Q: What does r2SCAN meta-GGA give for boundary diffusion of Al along the commensurate (coincidence) Rh(111)/3C-SiC(111) interface, Si termination (matched at 4:3 surface cells, rotated by 30°, SiC strained by 0.7% and 0.7%) (remark: this method missed its lab check; an idealized interface)?
A: The ΔE_sub of Al relative to the most stable Al state there is 0.00 eV and the energy of the Al_Rh–V_Rh pair relative to the most stable Al state there is 1.33 eV.